First-principles data

[mBJ] tetragonal AgCd₂GaS₄ (space group I-42m) (remark: doubtful): orientationally averaged effective hole mass (harmonic average) = 1.299 m0
[HLE16] monoclinic Cl₄KRb₂Tl (space group P2/m) (remark: doubtful): orientationally averaged effective hole mass (harmonic average) = 3.290 m0